We ran RPBE//rev-vdW-DF2 on the dissociation of adsorbed CH3CH2I into adsorbed CH2CH2I and H on Rh(111) with 1.9 preadsorbed Cp ligands per nm² (lateral cell area: 1.57 nm²) (remark: any barrier to entering the layer is left out; only an estimate, as no saddle converged; further bonds break past the saddle) and found that its energy of the transition state relative to the gas-phase reactant is 1.22 eV. When an ordered monolayer of the aminosilane C16H34F3NSi (O-H* + R-SiMe2(NMe2) → O-SiMe2R* + HNMe2, R = 12,12,12-trifluorododecyl) on hydroxylated α-Al2O3(0001) surface with 15.3 bridging OH groups per nm² (coverage 2.04 molecules nm⁻², 2 per surface cell) is calculated with rev-vdW-DF2 (remark: this kind of calculation missed its lab check), the monolayer thickness (from the uncoated surface's top atom to the molecules', not counting H) is 9.7 Å. We ran r2SCAN on HSE06 geometries on a complex of Hf substituting for Zr and C substituting for O in monoclinic zirconia in P21/c (charge -1, spin 1/2, on the O site with 4 Zr at a mean 2.21 Å, about C1 symmetry, nucleus: Hf with 6 O at 2.08 to 2.25 Å and 1 C at 2.23 Å, part of the defect, 2.23 Å from the atom with the most spin) (remark: this charge is never the stable one; the isotropic part lacks core polarization) and found that its isotropic ¹⁷⁷Hf hyperfine coupling a is -23.8 MHz and its axial ¹⁷⁷Hf hyperfine coupling b (A∥ = a + 2b) is -0.81 MHz. When the aqueous cleavage of the Sn-O bond of Sn(OH)3-OSn(OH)3 (a cluster model of SnO2) by acid hydrolysis with H3O⁺ (4 further explicit waters, etchant at 1 mol/L, hydrolysis) is calculated with r2SCAN-D4/SMD//B3LYP-D4 (remark: this method missed its lab check; the change with temperature is unreliable; the metal has fewer neighbors than in many solids, so may react far more easily than its film; the metal may hold too few waters; ωB97M-V's barriers on metals are below measured ones; forms with a further bridge, which can be much lower, were left out), the log10 of the Eyring rate per bond in s⁻¹ (80 °C, 1 mol/L of etchant) is 6.8 and the log10 of the Eyring rate per bond in s⁻¹ (160 °C, 1 mol/L of etchant) is 7.9. When Co substituting for Ti in rutile titanium dioxide (spin state with total moment 3 μB for defect charge +2 and 2 μB for defect charge +1) is calculated with DD-r2SCAN (remark: the same atoms are lower as another defect; one charge is never the lowest (negative U); depends on the cell's size; the host itself traps this carrier about as well), the transition level above valence band (+2/+1) is 0.63 eV and the transition level below conduction band (+2/+1) is 2.84 eV. We ran LAK on r2SCAN geometries on an O atom (bonded to 2 Ga and 2 Zn; 3.30 Å from the defect) at an O vacancy (charge 0; the missing O was bonded to 2 Ga and 1 Zn; nearest metals Zn at 1.6 Å, Ga at 1.7 Å, Ga at 2.3 Å, Ga at 2.8 Å and Zn at 3.7 Å) in a-InGaZnO (In:Ga:Zn = 1:2:1) (remark: such values missed their lab check; a learned potential made the glass) and found that its quadrupole coupling C_Q of ¹⁷O is 3.23 MHz. We ran BEEF-vdW on rev-vdW-DF2 geometries on an ordered monolayer of the alkyne C10H18 (R-C≡CH → RCC* + ½ H2, R = octyl) on clean (110) facet of NiAl (remark: this kind of calculation missed its lab check) and found that its packing density with the lowest energy per molecule (out of 3.46 and 4.33) is 4.33 molecules/nm². We ran r2SCAN on r2SCAN+rVV10 geometries on O-for-N substitution at the (11-20) 180° domain wall of wurtzite-structure GaN (armchair domain wall, defect charge +1, wall area per defect 114 Å², moving as a flat plane) (remark: not checked against measurements) and found that its barrier for the same area of wall without the defect is 2.256 eV. When the aqueous cleavage of the Si-O bond of Si(OSiH3)3-OSiH3 (a cluster model of SiO2) by HF with HCl (3 further explicit waters, etchant at 1 mol/L, its parts already together, associative path) is calculated with ωB97M-V/SMD//B3LYP-D4 (remark: this method missed its lab check), the gas-phase electronic part of the Gibbs energy barrier at 25 °C is -17.8 kJ/mol, the continuum solvation part of the Gibbs energy barrier at 25 °C is 6.2 kJ/mol, the zero-point part of the Gibbs energy barrier at 25 °C is 12.4 kJ/mol, the thermal enthalpy part of the Gibbs energy barrier at 25 °C is -3.7 kJ/mol and the entropic (-TΔS) part of the Gibbs energy barrier at 25 °C is 70.3 kJ/mol. We ran HSE06 on r2SCAN geometries on an O atom (bonded to 2 Ga and 2 Zn; 3.35 Å from the defect) at an O vacancy (charge 0; the missing O was bonded to 2 Ga and 1 Zn; nearest metals Ga at 1.4 Å, Zn at 1.8 Å, Ga at 2.0 Å, Zn at 3.1 Å and Zn at 3.2 Å) in amorphous gallium-zinc oxide (1:1 Ga:Zn) (remark: such values missed their lab check; a learned potential made the glass) and found that its quadrupole coupling C_Q of ¹⁷O is 3.77 MHz. We ran r2SCAN on an H atom (of a hydroxyl; nearest O at 1.029 and 1.49 Å; its O has Ga at 1.84 Å (which has 4 O), In at 2.13 Å (6 O)) at interstitial H (charge -1; as a hydroxyl; nearest metals Ga at 2.1 Å, Ga at 2.3 Å, In at 2.4 Å, Zn at 2.7 Å and Zn at 3.2 Å) in a-InGaZnO (In:Ga:Zn = 2:3:1) (remark: such values missed their lab check, which had only other elements; a learned potential made the glass; the structure isn't a minimum in HSE06; metals trap two of the electrons, and in HSE06 such forms are almost never as stable as charge +1) and found that its quadrupole coupling C_Q of ²H is 0.132 MHz and its field-gradient asymmetry η is 0.30. When the band of the antisymmetric deformation of CH3 bonded to Si (4 modes per cell) at the reacting site after the step O-H* + SiMe3(OMe) → O-SiMe2(OMe)* + CH4 on alpha-cristobalite SiO2 (101) surface carrying 4.9 × 10¹⁴ single silanols/cm² (A_cell = 1.6 nm²) is calculated with r2SCAN+rVV10 (remark: such values missed their lab check in r2SCAN+rVV10; the product may have lower forms), the harmonic wavenumber of the band's lowest mode is 1432 cm-1 and the harmonic wavenumber of the band's highest mode is 1446 cm-1.